Simulation summary

FePS (No. 14)
functional: r2SCAN shifted to the HSE06 gap
zero-frequency electronic refractive index: 4.04
ε_∞: 16.3
real refractive index (589 nm): 4.72
long-wavelength birefringence: 0.150
birefringence at 589 nm: 1.020
direct-transition absorption onset at α = 1 × 10⁴ cm⁻¹: 1.59 eV

C18H20N4O6 (No. 2)
functional: r2SCAN+rVV10 shifted to the HSE06 gap
zero-frequency electronic refractive index: 1.75
ε_∞: 3.08
real refractive index (589 nm): 1.80
long-wavelength birefringence: 0.434
birefringence at 589 nm: 0.490
Abbe value: 22